Task: estimate the DFT (r2SCAN) result for monoclinic PtSbP (space group P2_1/c).
Answer: Sb-site Vzz 10.6 ×10²¹ V/m², Sb quadrupolar asymmetry parameter ηQ 0.86, Sb quadrupolar coupling constant CQ (absolute value) 139 MHz, highest Sb NQR frequency 37.7 MHz, P-site Vzz 2.85 ×10²¹ V/m² and P quadrupolar asymmetry parameter ηQ 0.40

Q: What does r²SCAN+U give for monoclinic Sr2LaCoMnO7 (space group Cm)?
A: The La-site Vzz is -10.2 ×10²¹ V/m², the La quadrupolar asymmetry parameter ηQ is 0.09, the La quadrupolar coupling constant CQ (absolute value) is 50.7 MHz, the highest La NQR frequency is 10.9 MHz, the Co-site Vzz is 11.9 ×10²¹ V/m² and the Co quadrupolar asymmetry parameter ηQ is 0.05.

Q: What does r²SCAN+rVV10 give for triclinic C12H12N8NiO (space group P-1)?
A: The O-site Vzz is -12.5 ×10²¹ V/m², the O quadrupolar asymmetry parameter ηQ is 0.83, the O quadrupolar coupling constant CQ (absolute value) is 7.73 MHz and the highest O NQR frequency is 2.10 MHz.

Task: estimate the DFT (r2SCAN) result for monoclinic HfZrTiNi2Pd2As4 (space group Pm).
Answer: Hf-site Vzz -4.74 ×10²¹ V/m², Hf quadrupolar asymmetry parameter ηQ 0.12, Hf quadrupolar coupling constant CQ (absolute value) 386 MHz, highest Hf NQR frequency 82.6 MHz, Zr-site Vzz -4.88 ×10²¹ V/m² and Zr quadrupolar asymmetry parameter ηQ 0.84

Q: What does DFT (r2SCAN) give for tetragonal NbRh6Sn (space group P4/mmm)?
A: The Nb-site Vzz is -0.18 ×10²¹ V/m², the Nb quadrupolar asymmetry parameter ηQ is 0.00, the Nb quadrupolar coupling constant CQ (absolute value) is 1.37 MHz, the highest Nb NQR frequency is 0.228 MHz, the Sn-site Vzz is 2.42 ×10²¹ V/m² and the Sn quadrupolar asymmetry parameter ηQ is 0.00.

Q: What does DFT (r2SCAN) give for tetragonal LaNiPN (space group P4/nmm)?
A: The La-site Vzz is -5.58 ×10²¹ V/m², the La quadrupolar asymmetry parameter ηQ is 0.00, the La quadrupolar coupling constant CQ (absolute value) is 27.8 MHz, the highest La NQR frequency is 5.96 MHz, the Ni-site Vzz is -0.47 ×10²¹ V/m² and the Ni quadrupolar asymmetry parameter ηQ is 0.00.

Q: What does DFT (r2SCAN) give for orthorhombic Ba2Au6AlSi (space group Immm)?
A: The Ba-site Vzz is -1.56 ×10²¹ V/m², the Ba quadrupolar asymmetry parameter ηQ is 0.31, the Ba quadrupolar coupling constant CQ (absolute value) is 8.92 MHz, the highest Ba NQR frequency is 4.53 MHz, the Al-site Vzz is -1.72 ×10²¹ V/m² and the Al quadrupolar asymmetry parameter ηQ is 0.29.

Q: What does DFT (r2SCAN) give for tetragonal Pd5InSi (space group P4/mmm)?
A: The In-site Vzz is -1.08 ×10²¹ V/m², the In quadrupolar asymmetry parameter ηQ is 0.00, the In quadrupolar coupling constant CQ (absolute value) is 20.2 MHz, the highest In NQR frequency is 3.36 MHz, the Si-site Vzz is -0.24 ×10²¹ V/m² and the Si quadrupolar asymmetry parameter ηQ is 0.00.

Q: What does DFT (r2SCAN) give for monoclinic Ce5Ge3C (space group Pm)?
A: The C-site Vzz is -0.44 ×10²¹ V/m² and the C quadrupolar asymmetry parameter ηQ is 0.21.

Q: What does r²SCAN+U+rVV10 give for triclinic C6H20CuMnO16 (space group P-1)?
A: The Cu-site Vzz is -16.2 ×10²¹ V/m², the Cu quadrupolar asymmetry parameter ηQ is 0.12, the Cu quadrupolar coupling constant CQ (absolute value) is 86.0 MHz, the highest Cu NQR frequency is 43.1 MHz, the Mn-site Vzz is 2.25 ×10²¹ V/m² and the Mn quadrupolar asymmetry parameter ηQ is 0.74.

Task: estimate the DFT (r2SCAN) result for BaMgTaN3 (space group Cmcm).
Answer: Ba-site Vzz 18.4 ×10²¹ V/m², Ba quadrupolar asymmetry parameter ηQ 0.02, Ba quadrupolar coupling constant CQ (absolute value) 105 MHz, highest Ba NQR frequency 52.4 MHz, Mg-site Vzz 0.59 ×10²¹ V/m² and Mg quadrupolar asymmetry parameter ηQ 0.24

Task: estimate the r²SCAN+U result for triclinic Cu2Fe3Sn(PO4)6 (space group P1).
Answer: Sn-site Vzz 2.75 ×10²¹ V/m² and Sn quadrupolar asymmetry parameter ηQ 0.93

Q: What does DFT (r2SCAN) give for orthorhombic ScCd7 (space group Cmcm)?
A: The Sc-site Vzz is -0.78 ×10²¹ V/m², the Sc quadrupolar asymmetry parameter ηQ is 0.11, the Sc quadrupolar coupling constant CQ (absolute value) is 4.13 MHz and the highest Sc NQR frequency is 0.885 MHz.

Task: estimate the DFT (r2SCAN) result for monoclinic CuNiSe3 (space group C2/m).
Answer: Cu-site Vzz -2.42 ×10²¹ V/m², Cu quadrupolar asymmetry parameter ηQ 0.71, Cu quadrupolar coupling constant CQ (absolute value) 12.9 MHz, highest Cu NQR frequency 6.96 MHz, Ni-site Vzz 1.48 ×10²¹ V/m² and Ni quadrupolar asymmetry parameter ηQ 0.55

Task: estimate the DFT (r2SCAN) result for orthorhombic YNbPt2Sn2 (space group Pmn2_1).
Answer: Y-site Vzz 2.12 ×10²¹ V/m², Y quadrupolar asymmetry parameter ηQ 0.87, Nb-site Vzz 1.96 ×10²¹ V/m², Nb quadrupolar asymmetry parameter ηQ 0.92, Nb quadrupolar coupling constant CQ (absolute value) 15.1 MHz and highest Nb NQR frequency 2.34 MHz

Q: What does DFT (r2SCAN) give for orthorhombic La3In3Al2 (space group Cmcm)?
A: The Al-site Vzz is 0.73 ×10²¹ V/m², the Al quadrupolar asymmetry parameter ηQ is 0.44, the Al quadrupolar coupling constant CQ (absolute value) is 2.60 MHz and the highest Al NQR frequency is 0.755 MHz.